Calculated properties

r²SCAN predicts that Ag at the [1-210](10-13) STGB in hcp Ru (tilt axis [1-210], boundary plane (10-13)) (one solute atom per 0.67 nm²) (remark: this method missed its lab check) has a segregation energy at the most stable site, relative to a substitutional site in bulk Ru (negative = favorable segregation) of -0.74 eV.